Simulation summary

orthorhombic SrCoZn [No. 74]
functional: r²SCAN
interband contribution to ε_2 at 0.5 eV: 43
interband contribution to ε_2 at 0.75 eV: 45
interband contribution to ε_2 at 1 eV: 33
interband contribution to ε_2 at 1.25 eV: 23
interband contribution to ε_2 at 1.5 eV: 20
interband contribution to ε_2 at 2 eV: 17

monoclinic La6Si2AsI3 [No. 12]
functional: r2SCAN+rVV10
interband contribution to ε_2 at 0.5 eV: 16
interband contribution to ε_2 at 0.75 eV: 5.7
interband contribution to ε_2 at 1 eV: 7.3
interband contribution to ε_2 at 1.25 eV: 9.9
interband contribution to ε_2 at 1.5 eV: 5.2
interband contribution to ε_2 at 2 eV: 4.8